Calculated properties

r2SCAN on HSE06 geometries gives Sc_Si in sinoite (Si₂N₂O) (q = 0, S = 1/2, approximately C1 symmetry) a net spin on all the N atoms of 0.93 electrons, a net spin on all the O atoms of 0.09 electrons, a net spin on all the Sc atoms of -0.01 electrons and a net spin on all the Si atoms of -0.01 electrons.

r2SCAN on HSE06 geometries gives N_O–Si_Zr in monoclinic ZrO₂ (+2 charge state, spin-1/2, at the O site with 3 Zr neighbors at an average distance of 2.09 Å, near-C1 symmetry) a net spin on all the N atoms of 0.73 electrons, a net spin on all the O atoms of 0.27 electrons, a net spin on all the Si atoms of 0.00 electrons and a net spin on all the Zr atoms of 0.01 electrons.

hybrid DFT (HSE06) gives N_O–N_O in cubic Y₂O₃ (Ia-3) (net charge +2, spin quantum number 1, approx. C2 local symmetry) a net spin on all the N atoms of 1.72 electrons, a net spin on all the O atoms of 0.10 electrons and a net spin on all the Y atoms of 0.19 electrons.